Simulation summary

DFT-PBEsol run on MgAlInHfO6 (R3, rhombohedral) finished: incompressibility = 181 GPa
DFT-r2SCAN run on Sc2AuTl (P4/mmm) finished: elastic constant C13 = 76.10 GPa, elastic constant C33 = 108.7 GPa, elastic constant C44 = 45.15 GPa, polycrystalline Poisson's ratio ν (Hill average) = 0.331, aggregate compressional wave velocity V_P = 3.725 km/s, aggregate shear-wave velocity V_S = 1.872 km/s
DFT-PBEsol run on ScGaGe (Cmcm) (remark: without LO-TO splitting) finished: top zone-centre optical mode = 251 cm⁻¹
PET-OMat-S (machine-learned potential) run on TiMoN2 (P63/mmc, hexagonal) finished: VRH shear modulus G = 191.2 GPa, modulus of elasticity (Hill average) = 475.9 GPa, elastic constant C11 = 538.0 GPa, elastic constant C12 = 180.1 GPa, elastic constant C13 = 188.7 GPa, elastic constant C33 = 608.1 GPa